rev-vdW-DF2 predicts that GeO (germanous oxide) (Pmn21, orthorhombic) has a conduction-band effective mass of 0.44 mₑ.
PET-OMat-S (machine-learned potential) gives ordered InAs0.75P0.25 (P-43m, cubic) (+2.4% biaxial strain in (001), no Poisson relaxation) (remark: without LO-TO splitting) a maximum zone-center phonon frequency (no LO-TO splitting) of 259 cm-1.